The reaction HfCl4 → HfCl3* + Cl* (opening one of the surface's Si-O bonds) on amorphous SiO2 bearing 4.1 fluorine atoms per square nanometer (1.45 nm² surface unit cell) was studied in ωB97M-V//r2SCAN+rVV10 (remark: r2SCAN+rVV10 missed its lab check on barriers; one patch of a glass that a learned potential made; the slab has a lower form), where its activation barrier from the adsorbed state equals 1.14 eV and its TS energy relative to separated reactants equals 0.47 eV.

The reaction Si2H5* + H* → SiH2* + SiH4(g) (elimination from an adsorbed fragment; the group's SiH3 leaves with the other site's H) at two neighbouring rebonded atoms at a step's foot (Si-Si2H5 and Si-H) on otherwise hydrogen-terminated Si(001) 2x1 surface with rebonded SB-type steps (surface cell area 4.73 nm²) was studied in RPBE//r2SCAN+rVV10 (remark: not checked against measurements), where its ΔE‡ equals 2.61 eV and its reverse barrier from the adsorbed products equals 1.64 eV.